## amorphous InGaZnO4 of low density (4.75 g/cm³), O atom (bonded to 2 Ga and 1 Zn at 1.82 to 1.95 Å), defect-free, quenched sample 2
r2SCAN results
remark: such values missed their lab check; a learned potential made the glass
quadrupole coupling C_Q of ¹⁷O: 5.32 MHz
field-gradient asymmetry η: 0.54